r2SCAN ΔSCF on r2SCAN+rVV10 geometries gives a surface Co atom (bonded to 9 Co, and to Cl and W of the adsorbate; 0.1 Å above the adsorbate-free surface's top heavy atom; one of 2 alike) beside reacted WOCl4 (split into Cl3OW (on Co) and Cl (on Co)) on bare (0001)-oriented cobalt surface (adsorption density 1.19 nm⁻²) (remark: its lab check passed, but had no case like this; its calibration, in a metal, may not carry over; other products may be lower; about the mean of a spin-split line) a BE(Co 2p3/2) relative to the Fermi edge with single-line experimental calibration of 778.22 eV.